{"formula": "B2 Mo2 Os1", "sg": "Pnnm, No. 58", "case": "relaxed using the r2SCAN functional, c the shortest axis and b the longest", "xc": "LAK + Boltzmann transport with a constant mean free path", "remark": "the same calculation in r2SCAN missed its lab check", "ordinary weak-field Hall coefficient at 295 K (negative if electron-like) (field along a) [×10⁻¹⁰ m³/C]": -2.40, "ordinary weak-field Hall coefficient at 295 K (negative if electron-like) (field along b) [×10⁻¹⁰ m³/C]": -0.700, "ordinary weak-field Hall coefficient at 295 K (negative if electron-like) (field along c) [×10⁻¹⁰ m³/C]": 0.459, "ordinary weak-field Hall coefficient at 295 K (negative if electron-like) (averaged over directions) [×10⁻¹⁰ m³/C]": -0.881}
{"formula": "thermal ALD of molybdenum films on Mo(110) from Mo(CH2CHCH2)4, with CH3CH2OH as the second reactant", "case": "doses: 10 Pa for 2 s then 100 Pa for 10 s, with 5 s purges", "xc": "a mean-field microkinetic model on optB88-vdW//rev-vdW-DF2 (worse than guessing on published processes)", "remark": "this model missed its lab check; the precursor already loosens a ligand as it lands; the model has no sink for the precursor's carbon, so any that stays limits growth; no growth of Mo, with solid C favoured; that may be false, as this functional puts deposition too far uphill", "net Mo growth per cycle (100 °C) [atoms/nm²]": 0.00, "net Mo growth per cycle (200 °C) [atoms/nm²]": 0.00, "net Mo growth per cycle (300 °C) [atoms/nm²]": 0.00, "net Mo growth per cycle (400 °C) [atoms/nm²]": 0.00}
{"formula": "bare Ru(0001) surface", "case": "surface Ru atom (bonded to 9 Ru, and to Cl of the adsorbate; level with the adsorbate-free surface's top heavy atom; one of 5 alike) beside reacted Si(nPr)Cl3 (split into C3H7Cl2Si (on Ru) and Cl (on Ru)), adsorbed at an areal density of 0.99/nm²", "xc": "r²SCAN on r²SCAN+rVV10 geometries", "remark": "other products may be lower", "Bader charge of Ru (ground state) [e]": 0.07, "Bader charge of Ru (with the core hole, counting its charge) [e]": -0.21}
{"formula": "the gas-phase reaction cyclo[CHCHCHCHCHCHCHCH] → cyclo[CCHCHCCHCHCHCH] + H2", "xc": "optB88-vdW//PBE0-D3(BJ)", "remark": "the same calculation in ωB97M-V missed its lab check on main-group barriers", "activation enthalpy at 298 K (one step) [kJ/mol]": 415.1}
{"formula": "Al3 Ti1", "sg": "I4/mmm, No. 139", "case": "Ti vacancy, tetragonal D0_22-ordered, space group I4/mmm (No. 139)", "xc": "RPBE + defect scattering theory", "remark": "not checked against measurements", "residual resistivity in the dilute limit (averaged over directions) [μΩ cm per at.%]": 39.9}
{"formula": "Al2 Pt1", "sg": "Fm-3m, No. 225", "case": "glide on (111) with slip vector 1/2[1-10], slip plane in the smaller of the interplanar spacings, 0.85 Å", "xc": "r²SCAN", "remark": "not checked against measurements", "unstable stacking fault energy (relaxed only along the normal) [mJ/m²]": 2252, "fraction of the slip at the energy's maximum (relaxed only along the normal)": 0.5, "greatest restoring stress (relaxed only along the normal) [GPa]": 22.66}
{"formula": "gaseous Se(SiMe3)2", "case": "name: bis(trimethylsilyl)selenium", "xc": "ωB97X-D3(BJ)", "Se-Si distance (center to ligand) [Å]": 2.275, "Si-Se-Si angle [degrees]": 103}
{"formula": "an adlayer of atomic Al on Pt(111)", "case": "1.29 nm² cell", "xc": "rev-vdW-DF2", "remark": "not checked against measurements", "mean formation energy per adsorbate (0.8 per nm², against Al(s)) [eV]": -1.63, "mean formation energy per adsorbate (2.3 per nm², against Al(s)) [eV]": -1.51, "mean formation energy per adsorbate (4.7 per nm², against Al(s)) [eV]": -1.53, "mean formation energy per adsorbate (7.0 per nm², against Al(s)) [eV]": -1.35, "mean formation energy per adsorbate (9.3 per nm², against Al(s)) [eV]": -1.29, "mean formation energy per adsorbate (11.7 per nm², against Al(s)) [eV]": -1.17}
{"formula": "the product complex of the gas-phase silylation Ru(Me-amd)2(CO)2 + Si2H6 → Ru(Me-amd)(SiH3)(CO)2 + SiH3N(C(CH3)(NCH3))(CH3)", "case": "singlet; Me-amd: N,N'-dimethylacetamidinate", "xc": "ωB97X-D3(BJ)", "Ru-N distance (bond that the reaction breaks) [Å]": 2.44, "Ru-N Mayer bond order (bond that the reaction breaks)": 0.19, "Si-Si distance (bond that the reaction breaks) [Å]": 5.59, "Si-Si Mayer bond order (bond that the reaction breaks)": 0.00, "Ru-Si distance (bond that the reaction forms) [Å]": 2.33, "Ru-Si Mayer bond order (bond that the reaction forms)": 0.99}
{"formula": "amorphous Ga2O3", "case": "O atom (bonded to 3 Ga; 2.57 Å from the defect) at an O vacancy holding one H (charge -1; as H on metal; the missing O was bonded to 3 Ga; nearest metals Ga at 1.6 Å, Ga at 1.9 Å, Ga at 2.4 Å, Ga at 3.2 Å and Ga at 3.5 Å)", "xc": "LAK on r²SCAN geometries", "remark": "such values missed their lab check; a learned potential made the glass; metals trap two of the electrons, and in HSE06 such forms are almost never as stable as charge +1", "quadrupole coupling C_Q of ¹⁷O [MHz]": 4.45}
{"formula": "zirconium–iodine neutral-atom pair in isolation", "case": "zero of energy at infinitely separated atoms, lowest electronic state obtained", "xc": "scalar-relativistic CCSD(T)", "remark": "not checked against measurements", "interaction energy (0.8 Å apart) [eV]": 624.1, "interaction energy (0.9 Å apart) [eV]": 397.0, "interaction energy (1 Å apart) [eV]": 264.1, "interaction energy (1.1 Å apart) [eV]": 180.1, "interaction energy (1.2 Å apart) [eV]": 124.0, "interaction energy (1.4 Å apart) [eV]": 59.23}
{"formula": "a-Al2O3 with a surface OH coverage of 7.2 per nm²", "case": "reaction [C2H5O]* + Ru(tmm)(CO)3 → [C2H5O]Ru(tmm)(CO)2* + CO (Ru(tmm)(CO)3 = tricarbonyl(trimethylenemethane)ruthenium) at a full inhibitor layer of ethanol (bound by EtOH + OH* → C2H5O* + H2O; 5.4 per nm²), lateral cell area: 1.11 nm²", "xc": "HSE06-D3(BJ)//r²SCAN+rVV10", "remark": "not checked against measurements; one patch of a glass that a learned potential made; the slab has a lower form", "transition-state energy (relative to the separated reactants) [eV]": 1.62, "activation barrier (from the adsorbed state) [eV]": 2.16, "reaction energy (from the separated reactants to the adsorbed products) [eV]": 1.57, "reaction energy (from the separated reactants to the separated products) [eV]": 1.59}
{"formula": "F⁻-induced Si–C bond scission in Si(OH)2F–CH3 (low-k SiCOH cluster model) in aqueous solution", "case": "3 additional explicit H₂O, etchant at 1 mol L⁻¹, associative reaction path", "xc": "LC-ωPBE-D3(BJ)/SMD//B3LYP-D4", "remark": "this method missed its lab check; the change with temperature is unreliable", "log10 of the Eyring rate per bond in s⁻¹ (80 °C, 1 mol/L of etchant)": -16.8}
{"formula": "(110) MgO/BeO superlattice in the rock-salt structure", "case": "repeat unit of 2 then 2 cation layers, unstressed, symmetry P1, pseudocubic cell with b ≥ a", "xc": "GGA-PBEsol", "remark": "the same calculation in r2SCAN+rVV10 missed its lab check; the rock-salt cell is probably only metastable", "soft-mode frequency along a [cm-1]": 200, "soft-mode frequency along b [cm-1]": 364, "soft-mode frequency along c [cm-1]": 256, "soft-mode share of the ionic permittivity along a": 0.16, "soft-mode share of the ionic permittivity along b": 0.10, "soft-mode share of the ionic permittivity along c": 0.13}
{"formula": "an adlayer of atomic C on Si/Ti-terminated C54-TiSi2(131) (axes a < b < c)", "case": "1.11 nm² cell", "xc": "optB88-vdW//rev-vdW-DF2", "remark": "not checked against measurements; the surface itself rearranges; at best metastable in rev-vdW-DF2; may be far too high, as forms that rebuild the surface were set aside", "mean formation energy per adsorbate (10.9 per nm², against CH4(g) and H2(g)) [eV]": 1.87}
{"formula": "Cu2O(100) with 5.6 bridging OH per nm² (a model of copper's native oxide)", "case": "reaction O-H* + Ru(tmm)(CO)3 → O-Ru(CO)3(tmm·H)* (Ru(tmm)(CO)3 = tricarbonyl(trimethylenemethane)ruthenium) at a full inhibitor layer of (dimethylamino)trimethylsilane (bound by SiMe3(NMe2) + H* → SiC3H9* + C2H7N; 2.8 per nm²), less one molecule per cell,, 1.43 nm² cell", "xc": "optB88-vdW//r²SCAN+rVV10", "remark": "not checked against measurements", "transition-state energy (relative to the separated reactants) [eV]": 0.46, "activation barrier (from the adsorbed state) [eV]": 1.36, "shift of the transition-state energy by the inhibitor (inhibited less uninhibited surface, each at its best site) [eV]": 0.29, "reaction energy (from the separated reactants to the adsorbed products) [eV]": -0.04}
{"formula": "reaction Cu(dmap)2* → Cu(CH3N(CH3)CH2CH(CH2)O)(dmap)* + H* on Al-terminated θ-CuAl2(001) precovered with 15.9 Al per nm²", "case": "1.83 nm² cell, dmap: 1-dimethylamino-2-propoxide", "xc": "harmonic transition-state theory on r²SCAN+rVV10//rev-vdW-DF2", "remark": "the same calculation in rev-vdW-DF2 missed its lab check on clean surfaces' barriers; the surface itself rearranges; only an estimate, as no saddle converged; may be too fast, as any rise to the separated fragments isn't counted", "log10 of the reaction probability per collision from the gas (300 °C)": 0.0}
{"formula": "a-SiO2 with a surface OH coverage of 4.1 per nm²", "case": "reaction [C2H3O2]* + Mo(C6H6)2 → [C2H3O2]Mo(C6H6)* + C6H6 at a full inhibitor layer of acetic acid (bound by AcOH + OH* → C2H3O2* + H2O; 3.4 per nm²), less one molecule per cell,, cell footprint 1.45 nm², gas pressure set to 10 Pa", "xc": "transition-state theory on r²SCAN+rVV10", "remark": "not checked against measurements; a structure isn't fully relaxed; from a constrained structure, not a true saddle; one patch of a glass that a learned potential made; the slab has a lower form; with estimated vibrations", "log10 of the net rate per site in s⁻¹, ignoring competing reactions (150 °C)": -15.0, "log10 of the net rate per site in s⁻¹, ignoring competing reactions (250 °C)": -12.3, "log10 of the net rate per site in s⁻¹, ignoring competing reactions (350 °C)": -10.4}
{"formula": "amorphous In-Ga-Zn oxide (In:Ga:Zn = 1:2:1)", "case": "O atom (bonded to 3 Ga; 2.89 Å from the defect) at an O vacancy holding one H (charge -1; as H on metal; the missing O was bonded to 1 In, 2 Ga and 1 Zn; nearest metals Ga at 1.6 Å, In at 1.8 Å, Ga at 2.1 Å, Zn at 2.6 Å and Zn at 3.6 Å)", "xc": "r²SCAN", "remark": "not checked against measurements; a learned potential made the glass; metals trap two of the electrons, and in HSE06 such forms are almost never as stable as charge +1; without the cell's charged background, about 0.2 eV higher per unit of positive charge; with the core hole its sign may differ", "initial-state O 1s binding-energy shift (relative to its element's mean in the defect-free film) [eV]": -0.12, "initial-state O 1s binding-energy shift (relative to the same atom without the defect) [eV]": 0.01}
{"formula": "Al", "sg": "Fm-3m, No. 225", "case": "vacancy-trapped fluorine, F coordination: 3 Al, incl. E_f(vacancy), F source: F2 gas", "xc": "r²SCAN", "remark": "not checked against measurements", "solution energy (without zero-point energy) [eV]": -2.45, "solution energy (with zero-point energy) [eV]": -2.44}
{"formula": "SiI transfer from adsorbed cyclo[C(CH2CH3)(SiI)CHCHCHCH] to the Si-terminated IrSi(011) surface (axes b < a < c) to leave adsorbed EtCp", "xc": "r²SCAN+rVV10//rev-vdW-DF2", "remark": "not checked against measurements; an adsorbate has partly split", "reaction energy (each species adsorbed separately) [eV]": 0.20}
{"formula": "cubic (B1) Al0.75Sc0.25N with 4.17% cation-site Be and 4.17% anion-site O substitution", "case": "zero stress, one Al34Sc12Be2N46O2 special quasirandom structure (SQS)", "xc": "GGA-PBEsol", "remark": "the same calculation in r2SCAN+rVV10 missed its lab check", "energy relative to the wurtzite phase [meV per formula unit]": 91.5}
{"formula": "zinc blende GaP", "sg": "F-43m, No. 216", "case": "As at the Ga position, defect charge +2, carrier-phonon scattering not included", "xc": "HSE06 (partly with r²SCAN force constants) + T-matrix and Boltzmann transport", "remark": "the same calculation in r2SCAN missed its lab check on dopants that give free carriers; the defect's scattering is probably a little low", "threshold defect concentration (lowering the lattice thermal conductivity at 300 K by 10%) [cm⁻³]": 3.1e+19, "threshold defect concentration (lowering the lattice thermal conductivity at 300 K by 50%) [cm⁻³]": 4.9e+20}
{"formula": "Cu", "sg": "Fm-3m, No. 225", "case": "isolated [110] nanowire with a diameter of 1.99 nm, made, 69 atoms per period", "xc": "RPBE on rescaled r²SCAN geometries", "remark": "not checked against measurements", "excess energy over the bulk crystal (0 K) [eV/atom]": 0.185, "excess energy per nominal surface area (0 K) [J/m²]": 1.22}
{"formula": "an isolated pair of neutral Ar and Nb atoms", "case": "lowest electronic state found, classical scattering by the repulsive part of the potential, by centre-of-mass energy", "xc": "scalar-relativistic MP2", "remark": "not checked against measurements", "momentum-transfer cross section (at 100 eV) [Å²]": 4.17, "momentum-transfer cross section (at 300 eV) [Å²]": 2.48, "momentum-transfer cross section (at 1000 eV) [Å²]": 1.25, "momentum-transfer cross section (at 3000 eV) [Å²]": 0.599}
{"formula": "HfO2 + 6.25 at.% Sc (cation basis), orthorhombic Pbca, antipolar, with 1.56% of O sites empty to balance the dopant charge", "case": "in-plane lattice fixed to the polar phase's (001) plane at -3% biaxial strain, most stable orientation of this phase, one Hf30Sc2O63 special quasirandom structure", "xc": "GGA-PBEsol", "remark": "not checked against measurements", "calculated band gap (counting any defect levels) [eV]": 3.59}
{"formula": "amorphous Si3N4 with 4.3 NH2 and 4.3 NH per nm²", "case": "reaction hexyne → C6H10* (in which the surface's Si-N bond parts; hexyne = 3-hexyne), 1.16 nm² cell", "xc": "r²SCAN+rVV10", "remark": "one patch of a glass that a learned potential made; the reference surface relaxed to a lower form; the slab has a lower form; the surface rearranged as it relaxed", "C-Si distance at the transition state (a bond that the reaction forms) [Å]": 2.31, "C-N distance at the transition state (a bond that the reaction forms) [Å]": 2.09, "Si-N distance at the transition state (a bond that the reaction breaks) [Å]": 1.81, "lower bound on the transition state's imaginary frequency [cm-1]": 322}
{"formula": "the gas-phase reaction SnH3Ph → SnH3 + Ph", "xc": "ωB97M(2)//PBE0-D3(BJ)", "remark": "not checked against measurements", "bond dissociation enthalpy at 298 K [kJ/mol]": 331.0}
{"formula": "amorphous HfO2 with 6.7 OH per nm²", "case": "HfCl4 adsorbed on a full inhibitor layer of trimethoxy(phenyl)silane (bound by SiPh(OMe)3 + H* → SiC8H11O2* + CH4O; 2.5 per nm²), 1.19 nm² cell, gas at 10 Pa", "xc": "transition-state theory on rev-vdW-DF2//r²SCAN+rVV10", "remark": "not checked against measurements; one patch of a glass that a learned potential made; with estimated vibrations", "log10 of the equilibrium fractional coverage by the intact molecule, ignoring reactions (250 °C)": -7.9}
{"formula": "gas-phase reaction SnH3Ph → SnH2 + C6H6", "xc": "transition-state theory on ωB97M(2)//PBE0-D3(BJ)", "remark": "not checked against measurements", "log10 of the high-pressure rate constant in s⁻¹ (200 °C)": -11.9, "log10 of the high-pressure rate constant in s⁻¹ (300 °C)": -7.5, "log10 of the high-pressure rate constant in s⁻¹ (400 °C)": -4.5}
{"formula": "amorphous-phase InGaZnO4", "case": "Ga atom (neighbours O at 1.82, 1.84, 1.84 and 1.90 Å; nearest metal In at 3.01 Å; 2.5 Å from the defect) at interstitial H (charge +1; as a hydroxyl; nearest metals Ga at 2.5 Å, Zn at 2.5 Å, Zn at 2.7 Å, Ga at 2.8 Å and Ga at 3.0 Å)", "xc": "HSE06 on r²SCAN geometries", "remark": "such values missed their lab check; a learned potential made the glass; includes a lasting rearrangement of the glass", "quadrupole coupling C_Q of ⁷¹Ga [MHz]": 10.1, "field-gradient asymmetry η": 0.40}
{"formula": "gaseous WClBr", "case": "name: bromochlorotungsten", "xc": "PBE0-D3(BJ)//ωB97X-D3(BJ)", "remark": "a ground state's spin is unsure", "electronic energy of the triplet relative to the quintet [eV]": 0.52}